According to DFT-r2SCAN, a freestanding 1.83-nm-thick (110)-oriented thin film of TiAl (P4/mmm, tetragonal) (Miller indices referred to the 4-atom cell, 13-layer slab with symmetric Al termination, T = 300 K, transport along [11̄0], atomic-sphere projection) (remark: magnetic here, unlike the bulk, perhaps spuriously; functionals differ widely on its moments) has a ballistic conductance projected onto layer 1 from the top (Al), normalised to the total of 1.6 %, a ballistic conductance projected onto layer 2 from the top (Ti), normalised to the total of 16.7 %, a ballistic conductance projected onto layer 3 from the top (Al), normalised to the total of 0.9 %, a ballistic conductance projected onto layer 4 from the top (Ti), normalised to the total of 12.9 %, a ballistic conductance projected onto layer 5 from the top (Al), normalised to the total of 0.9 % and a ballistic conductance projected onto layer 6 from the top (Ti), normalised to the total of 16.6 %.

At the DFT-r2SCAN level, a freestanding 2.95-nm-thick (001)-oriented thin film of NbAs (I4₁md, tetragonal) (asymmetric slab of 20 atomic layers, Nb-terminated top surface, T = 300 K, transport along the higher-conductance in-plane <100> direction, projected onto atomic spheres) (remark: magnetic here, unlike the bulk, perhaps spuriously) shows a ballistic conductance projected onto layer 1 from the top (Nb), normalised to the total of 20.4 %, a ballistic conductance projected onto layer 2 from the top (As), normalised to the total of 1.5 %, a ballistic conductance projected onto layer 3 from the top (Nb), normalised to the total of 10.4 %, a ballistic conductance projected onto layer 4 from the top (As), normalised to the total of 1.0 %, a ballistic conductance projected onto layer 5 from the top (Nb), normalised to the total of 7.6 % and a ballistic conductance projected onto layer 6 from the top (As), normalised to the total of 1.0 %.

According to DFT-r2SCAN, a freestanding 0.51-nm-thick (100)-oriented thin film of ScAl (Pm3̄m, cubic) (3 atomic layers, Al-terminated on both sides, T = 300 K, transport along [010], projected onto atomic spheres) (remark: another spin state competes) has a ballistic conductance projected onto layer 1 from the top (Al), normalised to the total of 15.0 % and a ballistic conductance projected onto layer 2 from the top (Sc), normalised to the total of 70.1 %.

According to DFT-r2SCAN, a free-standing 1.69 nm thick (111) film of HfN (Fm-3m) (13 atomic layers, both faces Hf-terminated, 300 K, current along [10-1], by projection on atomic spheres) (remark: magnetic here, unlike the bulk, perhaps spuriously; functionals differ widely on its moments) has a ballistic conductance projected onto layer 7 from the top (Hf), normalised to the total of 12.6 %.